DFT-LDA run on VSn3S8 in R-3m, Sb substituting for S (next to 3 Sn), 1 in 16 finished: density of electronic states g(E) within roughly 0.4 eV on either side of the Fermi level = 0.310 states/eV per atom, net spin magnetisation per cell = 0.001 Bohr magnetons, largest local spin magnetic moment μ_spin = 0.004 Bohr magnetons
SevenNet-0 (machine-learned potential) run on SnGe₅Si₂ in I4̄, #82 finished: elastic constant C44 = 19.26 GPa, isotropic Poisson ratio (VRH) = 0.351, estimated Vickers hardness (empirical correlation) = 2.698 GPa, longitudinal sound velocity v_l (polycrystalline) = 4.086 km/s, transverse elastic wave velocity in the polycrystal = 1.957 km/s, Debye characteristic temperature from elastic data = 227.3 K
BEEF-vdW run on La2Ni2O5 in C2/c, N substituting for O (4-fold site), 1 in 20 (remark: doubtful: the moment doesn't fit the electron count, so bands are partly filled on this k-mesh) finished: net spin magnetisation per cell = 6.487 Bohr magnetons, largest local spin magnetic moment μ_spin = 1.292 Bohr magnetons
optB88-vdW run on Sn₄Pt₃ in C2/m, #12 (remark: doubtful: it includes the strain energy of another functional's geometry) finished: ΔE_f = -0.3 eV atom⁻¹
PET-OMAD-S (machine-learned potential) run on VMo2B2 in P4/mbm, (101) surface, 9.6 Å film finished: surface energy = 3.7 J m⁻²
r²SCAN run on InBi₂SbTe₆, (010)-oriented film, around 10 Å in thickness, indices relative to the ordered structure's axes, outermost Sb exchanged for Sc finished: computed band-gap energy = 0.0 eV
HLE16 run on NbGaO₄ in C2/m, #12, Zn substitutional on Ga, 25% Zn doping finished: net spin magnetisation per cell = 1.003 Bohr magnetons, largest local spin magnetic moment μ_spin = 0.673 Bohr magnetons
r²SCAN run on Co₃Ru(101̄0) in P3̄m1, #164, 8.9 Å thick finished: net magnetization = 1.4 μ_B/atom
GGA-PBEsol run on YTe₂ in P4/nmm, #129 (remark: doubtful) finished: density of electronic states g(E) within roughly 0.4 eV on either side of the Fermi level = 0.165 states/eV per atom
HSE run on Hf₆CO₂ in P3̄1m, #162 finished: ΔE_f = -1.4 eV atom⁻¹
HSE run on Al₃NiPt in P2₁/m, #11 (remark: doubtful: it includes the strain energy of another functional's geometry) finished: ΔE_f = -0.9 eV atom⁻¹
GGA-PBEsol run on WTaO₄, (100)-oriented film, ~8 Å slab cut parallel to {001} of the tetragonal parent structure, with Nb occupying the outermost Ta sites (remark: doubtful: the cells may differ in a second way, such as a distortion that only some of them made, so their differences needn't come from the stated change) finished: workfunction = 3.5 eV
MACE-MPA-0 (machine-learned potential) run on RhMnBaP₂(100) in I4̄m2, #119, 5.9 Å thick finished: surface energy = 1.1 J m⁻²
r2SCAN+SOC run on orthorhombic MoB(100), 7.8 Å thick (remark: doubtful: it includes the strain energy of another functional's geometry) finished: surface energy = 3.9 J m⁻²
GGA-PBEsol run on YSi₃ in I4/mmm, #139, Sc substitutional on Y (17-fold site), sublattice concentration 1/8 finished: substitutional energy = 0.4 eV
GGA-PBEsol run on Pt₆Fe₄WMo in I4/mmm, #139 finished: ΔE_f = -0.2 eV atom⁻¹
PBEsol0 run on Ta₂MgN₄ in Cmcm, #63, neutral N vacancy (next to 4 Ta), simulation box of 42 atoms (remark: doubtful) finished: net spin magnetisation per cell = 0.500 Bohr magnetons, largest local spin magnetic moment μ_spin = 0.032 Bohr magnetons
r²SCAN run on InRbP in C2/m, #12 finished: computed band-gap energy = 0.9 eV
GGA-PBEsol run on HgCd₂Te₃(100) in Pmn2₁, #31, 4.6 Å thick finished: CBM depth below vacuum = 3.5 eV
DFT-LDA run on AlCu₁₁ in P6̄2m, #189, Au substitutional on Cu (site 4 of 4), sublattice concentration 1/33 (remark: doubtful) finished: density of electronic states g(E) within roughly 0.4 eV on either side of the Fermi level = 0.270 states/eV per atom
GGA-PBEsol run on Sn₃TeO₄Br₂ in Amm2, #38 finished: mean electronic dielectric constant ε_∞ = 7.548, orientationally averaged refractive index in the long-wavelength limit = 2.747
HSE run on Ti2VO5 in C2/c, neutral O vacancy (next to 2 Ti and 1 V), 32-atom cell, from the pure elements (remark: doubtful: it includes the strain energy of another functional's geometry) finished: E_form = 6.1 eV
GGA-PBEsol run on VTl₂AgCl₆, (101̄0)-oriented film, around 12 Å in thickness, indices relative to the ordered structure's axes, outermost Cl exchanged for I finished: ⟨d_NN⟩ = 2.582 Å, thickness d from the bottommost to the topmost atom = 10.63 Å, nearest-neighbour distance from a substitution site to the rest of the slab = 2.747 Å
r2SCAN+rVV10 run on PdCo₂Ti₂(100) in P4/mbm, #127, 13.5 Å thick finished: density of electronic states g(E) within roughly 0.2 eV on either side of the Fermi level = 0.919 states/eV per atom
GGA-PBEsol run on Zn₄CdSSe₄(100) in I4̄m2, #119, 8.0 Å thick finished: IP = 5.6 eV
HSE run on Sn₂Au₃Mg₈(010) in Cmmm, #65, 6.8 Å thick finished: density of electronic states g(E) within roughly 0.2 eV on either side of the Fermi level = 0.322 states/eV per atom
rev-vdW-DF2 run on SrAuZnSi2 in I-4m2, (100) surface, 6.4 Å film finished: density of electronic states g(E) within roughly 0.2 eV on either side of the Fermi level = 0.408 states/eV per atom
r2SCAN+D4 run on Cu₃Ag₄(001) in C2/m, #12, 22.6 Å thick finished: workfunction = 4.2 eV
HSE run on CuRu₄Ta₃ in Pmmm, #47, neutral Cu vacancy, 32-atom simulation cell, with respect to the elemental phases (remark: doubtful: it includes the strain energy of another functional's geometry) finished: E_form = 1.8 eV
r²SCAN run on AlZn₄Au₃Y₂ in P4̄m2, #115 finished: density of electronic states g(E) within roughly 0.4 eV on either side of the Fermi level = 0.447 states/eV per atom
rVV10 run on PuRu2 in Fd-3m, Pt substituting for Ru, 1 in 16 (remark: doubtful) finished: density of electronic states g(E) within roughly 0.4 eV on either side of the Fermi level = 2.178 states/eV per atom, spin polarization around the Fermi energy = 62.47 %, net spin magnetisation per cell = 31.77 Bohr magnetons, largest local spin magnetic moment μ_spin = 4.650 Bohr magnetons
GGA-PBEsol run on Al₇Mg₄Ge in C2, #5, long dopant–dopant distance (remark: doubtful) finished: energy of the pair relative to the two isolated defects = -0.074 eV